{"compound": "Ag2TlAsS4", "space_group": "#23", "system": "(010) surface plane, 16.9 Å thick layer", "method": "HISS", "remark": "doubtful: the cells may differ in a second way, such as a distortion that only some of them made, so their differences needn't come from the stated change", "computed energy gap [eV]": 2.4}
{"compound": "LiBaGaP2", "space_group": "C2/m", "method": "vdW-DF-C09", "computed energy gap [eV]": 0.5}
{"compound": "pyrite-type tin dioxide", "experiment": "SnO2 (phase not stated): band gap 3.5 eV (before swift heavy ion irradiation)", "method": "M05-2X", "computed energy gap [eV]": 6.5}
{"compound": "Ba3Cu6Si2Ge", "space_group": "#12", "method": "DFT-HSE06", "computed energy gap [eV]": 0.0}